Calculated properties

At the PBEsol + Boltzmann transport with a constant mean free path level, CaAgBi (P63/mmc) (r2SCAN structure) (remark: the same calculation in r2SCAN missed its lab check; without dispersion, so weakly bound layers or chains may lie too far apart; its Fermi surface is small, so slight doping could change this greatly; the mean Hall coefficient's sign depends on the scattering that is assumed; so anisotropic that a polycrystal's value can lie far from the mean) shows an ordinary R$_{H}$ at 295 K (H ∥ a, low-field limit, negative if electron-like) of -112 ×10⁻¹⁰ m³/C, an ordinary Hall coefficient R$_{0}$ in the low-field limit (T = 295 K, H ∥ c, negative for electrons) of -75.7 ×10⁻¹⁰ m³/C and a directional mean of the ordinary Hall coefficient for ω$_{cτ}$ ≪ 1 at 295 K (R$_{H}$ < 0 for electrons) of -99.9 ×10⁻¹⁰ m³/C.